Compound  Symmetry  System  Functional  Remark  Diffusion activation energy at constant vacancy concentration [eV]
VN (vanadium nitride)  P-6m2  vacancy-assisted germanium migration, on N's site, paired with a vacancy of N  optB86b-vdW on r2SCAN geometries  the same calculation in r2SCAN missed its lab check; a structure wasn't relaxed in its final electronic state  3.09
HfB2 (hafnium diboride)  P6/mmm  vacancy-assisted magnesium migration, on Hf's site, paired with a vacancy of Hf  RPBE on r2SCAN geometries  the same calculation in r2SCAN missed its lab check; may not be converged with the cell's size  5.86
TaN (tantalum nitride)  P-62m  vacancy-assisted silicon migration, on Ta's site, paired with a vacancy of Ta  PBEsol on r2SCAN geometries  the same calculation in r2SCAN missed its lab check; may not be converged with the cell's size  3.85